DFT results

HSE06 ΔSCF on r2SCAN geometries gives As on Ga's site next to Sn on Ga's site in zinc-blende GaAs (space group F-43m) (charge +1, atom: Sn with 4 As at 2.57 to 2.61 Å, part of the defect) (remark: such values missed their lab check, which had only other elements; one k-point can split like atoms by about 0.3 eV) a core-level Sn 3d binding-energy shift (relative to Sn on Ga's site at charge +1) of -0.21 eV.